amorphous HfF4, reaction Hf(CO)* + CO(g) → Hf(CO)2* at a top Hf atom (originally bonded to 6 F), 1.39 nm² cell; rev-vdW-DF2//r2SCAN+rVV10 (remark: not checked against measurements; a state may be metastable; one site of one small amorphous model); reaction energy of ligand uptake 0.01 eV